Computed values

Q: What does r2SCAN give for the (11-20) surface plane of delafossite copper indium oxide in No. 166 (9.9 Å thick)?
A: The electron affinity is 4.02 eV.

Task: estimate the PBEsol+U result for the (001) surface of NiWO4 in P2/c (7.3 Å film) (remark: not the ground state).
Answer: largest spin moment on one atom 1.730 μB

Task: estimate the WC result for the (11-20) surface plane of Bi1 Cu1 in No. 194 (11.1 Å thick).
Answer: density of states within about 0.2 eV of the Fermi level 0.482 states/eV per atom

Task: estimate the r2SCAN result for the P_Al (q = 0) defect in Al1 In1 P1 Sb1 in No. 156 (36 atoms per supercell, pure elements as reference) (remark: doubtful).
Answer: defect formation energy 2.31 eV

Q: What does PBE give for Ta2SiGe in Imm2?
A: The lattice constant a is 3.237 Å, the lattice constant b is 8.052 Å and the lattice constant c is 5.092 Å.

Task: estimate the PBE+D3(BJ) result for a two-dimensional crystal of Ge1 Te4 Zr1 in No. 36 (N = 2 layers).
Answer: cleavage energy 0.56 J/m²

Q: What does PBEsol give for Pd1 Se1 Te1 in No. 156?
A: The volume is 21.4 Å³ per atom.

Q: What does MACE-MPA-0 (machine-learned potential) give for magnesium hafnate in No. 12?
A: The volume is 12.8 Å³ per atom.

Task: estimate the LDA result for the (100) surface plane of Al2 Mg1 in No. 63 (4.2 Å thick) (remark: doubtful).
Answer: density of states within about 0.2 eV of the Fermi level 0.401 states/eV per atom

Q: What does PBEsol give for the V_Au (q = 0) defect in L12 Au3Cu (supercell of 32 atoms)?
A: The density of states within about 0.4 eV of the Fermi level is 0.279 states/eV per atom.

Q: What does r2SCAN give for the (110) surface of chalcopyrite AgInSe2 in I-42d (8.6 Å film)?
A: The electron affinity is 4.45 eV.

Task: estimate the PBEsol result for the In_i (q = 0) defect in Al1 In1 Sb2 in No. 160 (28 atoms per supercell, pure elements as reference) (remark: doubtful).
Answer: defect formation energy 1.51 eV

Task: estimate the r2SCAN result for the (110) surface plane of chalcopyrite magnesium germanium diarsenide (8.4 Å thick).
Answer: electron affinity 4.37 eV

Task: estimate the r²SCAN+rVV10 result for AlB2N3 in Amm2.
Answer: volume 9.9 Å³ per atom

Task: estimate the SevenNet-0 (machine-learned potential) result for Ge1 Ni6 Si5 in No. 6.
Answer: bulk modulus 170 GPa

Q: What does r2SCAN give for the Ge_Al defect in Al1 Ca1 La1 O4 in No. 107 (1 out of 5)?
A: The lattice constant a is 3.708 Å, the lattice constant c is 12.37 Å, the mean distance from the doped site to its 5 nearest neighbours is 1.863 Å and the change in volume per atom is 0.574 %.